First-principles data

crystal  space group  functional  formation enthalpy [eV atom⁻¹]
Ba2MgTeO6  Fm-3m  HSEsol  -2.45
Pt$_{2}$PbBi  No. 187  DFT-r2SCAN  -0.29